Calculated properties

At the r²SCAN+D3(BJ) level, Ga2Al2PSbAs2 (Pm) shows an E<sub>mix</sub> (ref. Ga<sub>2</sub>Al<sub>2</sub>PAs<sub>3</sub> and Ga<sub>2</sub>Al<sub>2</sub>PSb<sub>3</sub>, both Pmm2) of 18.21 meV/atom.